Computed values

We ran BEEF-vdW on CsYCdSe3 (Cmcm) and found that its E_form is -1.40 eV per atom.

When cubic GaSb is calculated with DFT (PBE), the E_form is -0.16 eV per atom. Experiment gives it a formation enthalpy of -41.8 kJ/mol (298 K).